formula, space group, system, observed, functional, remark, result
tetragonal PbTeO₃, -, -, -, r2SCAN, -, magnetic moment per atom 0.0 Bohr magnetons per atom
DyZrB4, P6/mmm, -, -, r2SCAN, 4f levels left out, calculated energy band gap 0.0 eV
LiAgMgS₂, P3m1, -, -, evGW0 from r2SCAN, -, Eg^dir (evGW₀) 3.04 eV
γ-InSe, R3m, start: r²SCAN, "band gap = 1.25 eV (γ, single crystal, 298 K, PL peak energy, exfoliated multilayer flake about 20 nm thick, photoluminescence)", GW (G₀W₀@r2SCAN), -, calculated energy band gap 1.4 eV
BaPtP, P-6m2, -, -, PBEsol, -, volume per atom 23 Å3/atom
KPtZn, P4/nmm, -, -, "a learned potential, on a structure that the potential relaxed and DFT didn't", -, "mean atomic volume of the structure optimised with a machine-learned potential and not with DFT 24.11 Å3/atom; MLIP formation energy (MLIP-relaxed structure, no DFT relaxation) -0.130 eV/atom; MLIP energy above competing phases (MLIP-relaxed structure, no DFT relaxation) 293 meV atom⁻¹"
PbGeTeO₆, P312, -, -, DD-r2SCANH with spin-orbit coupling, -, calculated energy band gap 4.4 eV
ordered SClI, C2/c, -, -, rev-vdW-DF2, -, volume per atom 34 Å3/atom